crystal  case  method  shortest Au–Si bond length, q = +2 [angstrom]  gold displacement from the lattice site in the +2 charge state [angstrom]  shortest Au–Si bond length, q = +1 [angstrom]  gold displacement from the lattice site in the +1 charge state [angstrom]
zinc-blende SiC  Au_C  DFT-r2SCAN  2.27  0.13  2.28  0.27